{"formula": "Hf6In2N", "sg": "P-3m1, No. 164", "xc": "PET-OMAD-S (machine-learned potential)", "volume [Å³ per atom]": 19.0}
{"formula": "Ca3CuIn3Si2", "sg": "P-62m, No. 189", "xc": "PET-OMat-S (machine-learned potential)", "volume [Å³ per atom]": 22.8}